| Formula | Symmetry | Case | Method | Deformation potential constant for holes [eV] |
|---|---|---|---|---|
| Pt2SnSiSe2 | R3 | temperature: 900, bands: hse06, carriers: holes, doping: 19 | strained cells' levels (r2SCAN, without spin-orbit coupling) | 2.2 |